HSE06 + Boltzmann transport with a constant mean free path predicts that LiGe (space group I41/a) (geometry optimized at the r²SCAN level) (remark: not checked against measurements; its Fermi surface is small, so slight doping could change this greatly) has an orbital contribution to the transverse MR ratio (3-axis avg., B·λ = 100 T·nm) of 4.2 %, an orbital contribution to the transverse MR ratio (3-axis avg., B·λ = 1000 T·nm) of 210 %, an orbital Δρ/ρ (B ∥ I, three-axis average, Bℓ = 100 T nm) of 1.5 % and an orbital Δρ/ρ (B ∥ I, three-axis average, Bℓ = 1000 T nm) of 20 %. r²SCAN+SOC + Boltzmann transport with a constant mean free path gives Ti3Pt5 (space group Ibam) (r2SCAN-optimized geometry with lattice parameters a < c < b) (remark: not checked against measurements) an orbital contribution to the transverse MR ratio (3-axis avg., B·λ = 100 T·nm) of 1.7 %, an orbital contribution to the transverse MR ratio (3-axis avg., B·λ = 1000 T·nm) of 51 %, an orbital Δρ/ρ (B ∥ I, three-axis average, Bℓ = 100 T nm) of 0.77 % and an orbital Δρ/ρ (B ∥ I, three-axis average, Bℓ = 1000 T nm) of 15 %. r²SCAN+SOC + Boltzmann transport with a constant mean free path predicts that Zr7As4 (space group C2/m) (r2SCAN structure, axes b < c < a) (remark: not checked against measurements) has an orbital contribution to the transverse MR ratio (3-axis avg., B·λ = 100 T·nm) of 4.1 %, an orbital contribution to the transverse MR ratio (3-axis avg., B·λ = 1000 T·nm) of 92 %, an orbital Δρ/ρ (B ∥ I, three-axis average, Bℓ = 100 T nm) of 2.3 % and an orbital Δρ/ρ (B ∥ I, three-axis average, Bℓ = 1000 T nm) of 40 %. r²SCAN+SOC + Boltzmann transport with a constant mean free path predicts that Pt5AlP (space group P4/mmm) (geometry optimized at the r²SCAN level) (remark: not checked against measurements) has an orbital contribution to the transverse MR ratio (3-axis avg., B·λ = 100 T·nm) of 1.1 %, an orbital contribution to the transverse MR ratio (3-axis avg., B·λ = 1000 T·nm) of 43 %, an orbital Δρ/ρ (B ∥ I, three-axis average, Bℓ = 100 T nm) of 0.26 % and an orbital Δρ/ρ (B ∥ I, three-axis average, Bℓ = 1000 T nm) of 10 %. r²SCAN + Boltzmann transport with a constant mean free path predicts that Lu5Pb3 (space group P63/mcm) (geometry optimized at the r²SCAN level) (remark: not checked against measurements) has an orbital contribution to the transverse MR ratio (3-axis avg., B·λ = 100 T·nm) of 2.8 %, an orbital contribution to the transverse MR ratio (3-axis avg., B·λ = 1000 T·nm) of 64 %, an orbital Δρ/ρ (B ∥ I, three-axis average, Bℓ = 100 T nm) of 1.2 % and an orbital Δρ/ρ (B ∥ I, three-axis average, Bℓ = 1000 T nm) of 22 %. r²SCAN+SOC + Boltzmann transport with a constant mean free path gives HfCd (space group P4/nmm) (geometry optimized at the r²SCAN level) (remark: not checked against measurements) an orbital contribution to the transverse MR ratio (3-axis avg., B·λ = 100 T·nm) of 1.1 %, an orbital contribution to the transverse MR ratio (3-axis avg., B·λ = 1000 T·nm) of 41 %, an orbital Δρ/ρ (B ∥ I, three-axis average, Bℓ = 100 T nm) of 0.53 % and an orbital Δρ/ρ (B ∥ I, three-axis average, Bℓ = 1000 T nm) of 16 %. HSE06 + Boltzmann transport with a constant mean free path gives fcc La (space group Fm-3m) (r2SCAN structure) (remark: not checked against measurements; the structure isn't fully relaxed; the lattice has imaginary phonons at 295 K in one or more functionals) an orbital contribution to the transverse MR ratio (3-axis avg., B·λ = 100 T·nm) of 1.1 %, an orbital contribution to the transverse MR ratio (3-axis avg., B·λ = 1000 T·nm) of 34 %, an orbital Δρ/ρ (B ∥ I, three-axis average, Bℓ = 100 T nm) of 0.72 % and an orbital Δρ/ρ (B ∥ I, three-axis average, Bℓ = 1000 T nm) of 17 %. r²SCAN+SOC + Boltzmann transport with a constant mean free path predicts that Nb4CoSi (space group P4/mcc) (geometry optimized at the r²SCAN level) (remark: not checked against measurements) has an orbital contribution to the transverse MR ratio (3-axis avg., B·λ = 100 T·nm) of 2.8 %, an orbital contribution to the transverse MR ratio (3-axis avg., B·λ = 1000 T·nm) of 71 %, an orbital Δρ/ρ (B ∥ I, three-axis average, Bℓ = 100 T nm) of 1.2 % and an orbital Δρ/ρ (B ∥ I, three-axis average, Bℓ = 1000 T nm) of 25 %. LAK + Boltzmann transport with a constant mean free path predicts that LaMg3 (space group Fm-3m) (geometry optimized at the r²SCAN level) (remark: not checked against measurements) has an orbital contribution to the transverse MR ratio (3-axis avg., B·λ = 100 T·nm) of 0.41 %, an orbital contribution to the transverse MR ratio (3-axis avg., B·λ = 1000 T·nm) of 20 %, an orbital Δρ/ρ (B ∥ I, three-axis average, Bℓ = 100 T nm) of 0.47 % and an orbital Δρ/ρ (B ∥ I, three-axis average, Bℓ = 1000 T nm) of 22 %. r²SCAN+SOC + Boltzmann transport with a constant mean free path predicts that HfPtGa (space group P-62c) (geometry optimized at the r²SCAN level) (remark: not checked against measurements) has an orbital contribution to the transverse MR ratio (3-axis avg., B·λ = 100 T·nm) of 2.5 %, an orbital contribution to the transverse MR ratio (3-axis avg., B·λ = 1000 T·nm) of 80 %, an orbital Δρ/ρ (B ∥ I, three-axis average, Bℓ = 100 T nm) of 0.93 % and an orbital Δρ/ρ (B ∥ I, three-axis average, Bℓ = 1000 T nm) of 21 %. PBEsol + Boltzmann transport with a constant mean free path gives K2SrIn7 (space group Cmcm) (r²SCAN geometry, a < b < c setting) (remark: not checked against measurements) an orbital contribution to the transverse MR ratio (3-axis avg., B·λ = 100 T·nm) of 3.9 %, an orbital contribution to the transverse MR ratio (3-axis avg., B·λ = 1000 T·nm) of 63 %, an orbital Δρ/ρ (B ∥ I, three-axis average, Bℓ = 100 T nm) of 1.6 % and an orbital Δρ/ρ (B ∥ I, three-axis average, Bℓ = 1000 T nm) of 16 %. LAK + Boltzmann transport with a constant mean free path gives NaSnS2 (space group R-3m) (geometry optimized at the r²SCAN level) (remark: not checked against measurements; the lattice has imaginary phonons at 295 K in one or more functionals) an orbital contribution to the transverse MR ratio (3-axis avg., B·λ = 100 T·nm) of 0.31 %, an orbital contribution to the transverse MR ratio (3-axis avg., B·λ = 1000 T·nm) of 19 %, an orbital Δρ/ρ (B ∥ I, three-axis average, Bℓ = 100 T nm) of 0.23 % and an orbital Δρ/ρ (B ∥ I, three-axis average, Bℓ = 1000 T nm) of 12 %.